Calculated properties

| Crystal | Space group | System | Theory | On-site force constant of Ge (in any direction) [eV/Å²] |
|---|---|---|---|---|
| zinc-blende ZnSe | F-43m | Ge on Zn's site, charge +2 | DFT (r2SCAN) | 12.2 |